{"formula": "CuMn", "sg": "R3̄m", "xc": "GGA-PBE", "remark": "doubtful", "average DOS within approximately ±0.2 eV of the Fermi level [states/eV per atom]": 1.177, "mean Fermi speed [10⁵ m/s]": 3.358}
{"formula": "NiRu₃", "sg": "P6̄m2", "xc": "PET-OMat-S (machine-learned potential)", "bulk modulus [GPa]": 263}
{"formula": "BaRu2Bi2", "sg": "I4/mmm", "xc": "revPBE", "lowest zone-center optical phonon frequency (negative if imaginary) [1/cm]": 52.23}
{"formula": "Mg3Zn5O8", "sg": "P3m1", "xc": "HSE06@PBE", "calculated band-gap energy [eV]": 2.92}
{"formula": "Co₂NI", "sg": "P4̄m2", "xc": "GGA-PBEsol", "atomic volume [Å³/atom]": 15.2}
{"formula": "ordered Nb₁.₅Ta₁.₅Al", "sg": "R32", "xc": "GGA-PBEsol", "atomic volume [Å³/atom]": 17.0}
{"formula": "Ta₃Zr₂C₅", "sg": "C2/m", "case": "+0.75% equibiaxial strain in (001)", "xc": "GGA-PBEsol", "average DOS within approximately ±0.2 eV of the Fermi level [states/eV per atom]": 0.296, "E(ε) − E(0) [meV per atom]": 2.581, "⟨σ_∥⟩ (tension positive) [GPa]": 4.796}
{"formula": "SnSi₃C₂Ge₂", "sg": "Amm2", "xc": "GGA-PBEsol", "longest Si–X distance (X = first-shell neighbor) [Å]": 2.035}